First-principles data

The reaction MoO2Cl2 → MoO2Cl* + Cl* at a full inhibitor layer of 1,2,4-triazole (bound by triazole → C2H3N3*; 2.6 per nm²), less one molecule per cell, on clean Mo(110) (in-plane cell area 1.54 nm²) was studied in optB88-vdW//r2SCAN+rVV10 (remark: not checked against measurements), where its final-state energy with products adsorbed, relative to reactants at infinite separation equals -4.61 eV.